Computed values

compound, symmetry, method, remark, formation energy from the elements [eV per atom]
MgLi4P2, "Cmmm, #65", LDA, -, -0.4
NbPt3Se6Te2, P3m1, SOGGA, doubtful: it includes the strain energy of another functional's geometry, -0.4
ScAl6BSb8, "P3m1, #156", optB88-vdW, doubtful: it includes the strain energy of another functional's geometry, -0.1
NaYIn2I6, R3, r²SCAN-L, doubtful: it includes the strain energy of another functional's geometry, -1.3